compound	symmetry	system	theory	remark	result
TaAu	P4/mmm	-	PET-OMat-S (machine-learned potential)	-	formation energy -0.05 eV/atom
CaAgIn<sub>5</sub>	#123	-	PBEsol	-	formation energy -0.22 eV/atom
BeGaAlTe<sub>4</sub>	#82	-	evGW0@r²SCAN	-	calculated band gap 2.09 eV
Ti3Mo	Immm	-	LDA	doubtful: it includes the strain energy of another functional's geometry	formation energy -0.08 eV/atom
HgGaAlSeTe<sub>3</sub>	#1	-	PET-OMAD-S (machine-learned potential)	-	formation energy -0.36 eV/atom
MoAs<sub>2</sub> (molybdenum diarsenide)	#187	-	PBEsol+DMFT	-	largest lasting moment of a d shell in the paramagnet 0.000 μB; largest instantaneous moment of a d shell 1.750 μB
Co<sub>2</sub>TiSi<sub>2</sub>	#139	-	r²SCAN+SOC	-	density of states within about 0.2 eV of the Fermi level 0.486 states/eV per atom
HfAu<sub>2</sub>	#139	-	WC	-	density of states within about 0.2 eV of the Fermi level 0.504 states/eV per atom; mean Fermi velocity 3.140 10⁵ m/s
ordered Ge<sub>0.625</sub>Sn<sub>0.375</sub>	#160	-	PBEsol	-	density of states within about 0.2 eV of the Fermi level 0.081 states/eV per atom
CsLaTe2	R3m	+1.2% uniaxial strain along [11-20]	PBEsol	-	volume 42.0 Å³/atom
In3Al2NSb4	Imm2	-	PBEsol	-	calculated band gap 0.00 eV
KAsS2	P-3m1	-	PBEsol	-	transverse speed of sound in a polycrystal 2.982 km/s; elastic Debye temperature 349.0 K